First-principles data

crystal & case & theory & remark & Et − Ev (+1/-1), a-ZrO2 [eV] \\
\hline
an O vacancy with added H near the interface of amorphous ZrO2 on amorphous Al2O3 & 5.2 Å into the amorphous Al2O3 from interface 1 & hybrid DFT (HSE06) & one site in one model; includes a wider rearrangement of the stack; its depth differs with its charge; this method missed its lab check & 4.37 \\